Computed values

1. Sc$_2$Co$_2$Zn intermetallic (#71), (100) surface, 9.8-Å-thick slab: r²SCAN average nearest-neighbor distance 2.414 Å, slab thickness between the outermost nuclei 7.880 Å, smallest interatomic separation 2.202 Å
2. Fe$_7$Co intermetallic (#69), (110) surface, 7.9-Å-thick slab: GGA-PBEsol (remark: doubtful) average nearest-neighbor distance 2.380 Å, slab thickness between the outermost nuclei 5.995 Å, smallest interatomic separation 2.354 Å
3. thallium nickel oxide TlNiO$_3$ (#62), (100) surface, 8.0-Å-thick slab: r²SCAN average nearest-neighbor distance 1.956 Å, slab thickness between the outermost nuclei 7.210 Å, smallest interatomic separation 1.838 Å
4. KTl, (11-20) film, about 11 Å thick, with In for the outermost Tl: GGA-PBEsol average nearest-neighbor distance 3.316 Å, distance between the outermost atomic planes 9.055 Å, distance from a substituted site to the nearest host atom in the film 2.919 Å
5. IrPtSi (F-43m), (110) surface, 8.0 Å film: r²SCAN average nearest-neighbor distance 2.408 Å, slab thickness between the outermost nuclei 5.966 Å, smallest interatomic separation 2.371 Å
6. beryllium zinc sulfide BeZn$_2$S$_3$ (#44), (010) surface, 16.5-Å-thick slab: HSE average nearest-neighbor distance 2.180 Å, slab thickness between the outermost nuclei 14.78 Å, smallest interatomic separation 2.079 Å
7. Ag$_2$Cu$_5$ intermetallic (#166), (10$\bar{1}$1) surface, 11.5-Å-thick slab: r²SCAN average nearest-neighbor distance 2.519 Å, slab thickness between the outermost nuclei 11.15 Å, smallest interatomic separation 2.427 Å
8. HgSn$_3$SbAs (010) (#11), 4.1-Å-thick slab: r²SCAN average nearest-neighbor distance 2.794 Å, slab thickness between the outermost nuclei 3.006 Å, smallest interatomic separation 2.703 Å
9. gold copper germanide Au$_8$CuGe$_2$ (#12), (010) surface, 16.0-Å-thick slab: GGA-PBEsol average nearest-neighbor distance 2.672 Å, slab thickness between the outermost nuclei 14.81 Å, smallest interatomic separation 2.571 Å
10. Si$_2$CGe (100) (#5), 12.0-Å-thick slab: r²SCAN average nearest-neighbor distance 1.999 Å, slab thickness between the outermost nuclei 11.52 Å, smallest interatomic separation 1.792 Å
11. Sc$_4$FeBi intermetallic (#15), (010) surface, 12.4-Å-thick slab: r²SCAN average nearest-neighbor distance 2.652 Å, slab thickness between the outermost nuclei 9.985 Å, smallest interatomic separation 2.481 Å
12. mercury bromide HgBr$_2$ (#164), 2D form, 1 monolayer: HSE06+D3 average nearest-neighbor distance 2.829 Å, distance between the outermost atomic planes 3.151 Å, lattice parameter a 4.071 Å
13. Ti$_2$V$_2$CN$_3$ (11$\bar{2}$0) (#166), 7.4-Å-thick slab: r²SCAN average nearest-neighbor distance 1.962 Å, slab thickness between the outermost nuclei 6.095 Å, smallest interatomic separation 1.844 Å
14. RhNi$_4$ intermetallic (#87), (110) surface, 7.9-Å-thick slab: GGA-PBEsol average nearest-neighbor distance 2.423 Å, slab thickness between the outermost nuclei 6.872 Å, smallest interatomic separation 2.400 Å
15. Tl$_2$HgSiTe$_4$ (001) (#121), 14.0-Å-thick slab: GGA-PBEsol average nearest-neighbor distance 2.803 Å, slab thickness between the outermost nuclei 12.87 Å, smallest interatomic separation 2.491 Å
16. Fe$_4$CoGa$_2$ intermetallic (#166), (0001) surface, 11.6-Å-thick slab: GGA-PBEsol average nearest-neighbor distance 2.364 Å, slab thickness between the outermost nuclei 10.45 Å, smallest interatomic separation 2.317 Å
17. zirconium zinc indium carbide Zr$_4$ZnInC$_2$ (#187), (11$\bar{2}$0) surface, 8.3-Å-thick slab: r²SCAN average nearest-neighbor distance 2.346 Å, slab thickness between the outermost nuclei 6.628 Å, smallest interatomic separation 2.154 Å
18. CoPt2Ni2 (R3m), (11-20) surface, 7.9 Å film: GGA-PBEsol average nearest-neighbor distance 2.420 Å, slab thickness between the outermost nuclei 6.738 Å, smallest interatomic separation 2.322 Å
19. lanthanum nickel silver silicide LaNiAgSi$_2$ (#129), (100) surface, 8.3-Å-thick slab: r²SCAN average nearest-neighbor distance 2.520 Å, slab thickness between the outermost nuclei 6.383 Å, smallest interatomic separation 2.258 Å
20. ScZr$_4$In$_5$ intermetallic (#123), (110) surface, 8.8-Å-thick slab: r²SCAN average nearest-neighbor distance 3.099 Å, slab thickness between the outermost nuclei 6.861 Å, smallest interatomic separation 3.058 Å
21. Co4Pt3Ni (Immm), (010) surface, 9.3 Å film: GGA-PBEsol average nearest-neighbor distance 2.492 Å, slab thickness between the outermost nuclei 7.535 Å, smallest interatomic separation 2.405 Å
22. lanthanum zirconium palladium antimonide LaZrPd$_2$Sb$_2$, thin film exposing the (11$\bar{2}$0) face, approximately 9 Å thick, indexed in the ordered unit cell, with Ce on the outermost La sites: GGA-PBEsol average nearest-neighbor distance 2.748 Å, distance between the outermost atomic planes 7.295 Å, distance from a substituted site to the nearest host atom in the film 3.086 Å
23. LaMn$_2$SiN (100) (#63), 3.8-Å-thick slab: GGA-PBEsol (remark: not the ground state) average nearest-neighbor distance 2.017 Å, slab thickness between the outermost nuclei 2.280 Å, smallest interatomic separation 1.775 Å
24. AuAg intermetallic (#51), (001) surface, 20.0-Å-thick slab: r²SCAN average nearest-neighbor distance 2.848 Å, slab thickness between the outermost nuclei 18.32 Å, smallest interatomic separation 2.828 Å
25. magnesium copper arsenide MgCuAs (#186), (10$\bar{1}$0) surface, 17.7-Å-thick slab: r²SCAN average nearest-neighbor distance 2.505 Å, slab thickness between the outermost nuclei 16.73 Å, smallest interatomic separation 2.327 Å
26. Hf$_5$NbIn$_2$ intermetallic (#139), (100) surface, 10.8-Å-thick slab: r²SCAN average nearest-neighbor distance 3.012 Å, slab thickness between the outermost nuclei 9.022 Å, smallest interatomic separation 2.907 Å
27. HfPd$_4$Au$_4$ intermetallic (#139), (110) surface, 12.2-Å-thick slab: r²SCAN average nearest-neighbor distance 2.783 Å, slab thickness between the outermost nuclei 10.15 Å, smallest interatomic separation 2.745 Å
28. L12 NbRh$_3$ (111), 6.7-Å-thick slab: r²SCAN average nearest-neighbor distance 2.664 Å, slab thickness between the outermost nuclei 4.340 Å, smallest interatomic separation 2.660 Å
29. TiTaIr$_2$ intermetallic (#123), (110) surface, 8.2-Å-thick slab: r²SCAN average nearest-neighbor distance 2.632 Å, slab thickness between the outermost nuclei 6.698 Å, smallest interatomic separation 2.536 Å
30. FeNi$_5$Ga$_2$ intermetallic (#139), (100) surface, 9.2-Å-thick slab: GGA-PBEsol average nearest-neighbor distance 2.397 Å, slab thickness between the outermost nuclei 8.007 Å, smallest interatomic separation 2.336 Å
31. NbPtS$_2$Se$_2$ (#6), 2D form, 3L: r2SCAN+D3(BJ) average nearest-neighbor distance 2.456 Å, distance between the outermost atomic planes 15.27 Å, mean interlayer d-spacing 5.955 Å
32. YPtGa$_4$ intermetallic (#63), (110) surface, 12.2-Å-thick slab: r²SCAN average nearest-neighbor distance 2.602 Å, slab thickness between the outermost nuclei 11.34 Å, smallest interatomic separation 2.438 Å